DFT results

According to DFT (r2SCAN), MnCuGe (F-43m) has a volume of 16.3 Å³ per atom. According to DFT (r2SCAN), KLi$_2$CuMo$_2$O$_8$ (P$\bar{3}$, #147) has a formation energy of -2.05 eV per atom. According to DFT (r2SCAN), HfIrH (Cmcm, #63) has a magnetic moment of 0.00 μB per atom. According to DFT-PBE, La$_2$GeI$_2$ (P$\bar{3}$m1, #164) has a magnetic moment of 0.00 μB per atom. At the r2SCAN+U+rVV10 level, CuNiBr$_3$Cl (Pc, #7) shows a formation energy of -0.60 eV per atom. According to r2SCAN+rVV10, Bi2Sn2Ge5Te10 (R3m) has a formation energy of -0.14 eV per atom. According to hybrid DFT (HSE06), BaMgBeF$_6$ (F$\bar{4}$3m, #216) has a calculated band gap of 9.94 eV. At the DFT (r2SCAN) level, Ni$_2$Be$_{12}$C$_3$ (I4/mmm, #139) shows a volume of 7.5 Å³ per atom.